Calculated properties

Ca2PtNiO6 [R-3, #148] by HSE → theoretical band gap 1.07 eV
CIN [P4/nmm, #129] by rVV10 → theoretical band gap 3.69 eV
C4H10 [P2_1/c, #14], -3.6% equibiaxial strain in (001) by HSE06+D3 → theoretical band gap 8.49 eV
V12As3P [Fm-3, #202] by GGA-PBEsol → theoretical band gap 0.00 eV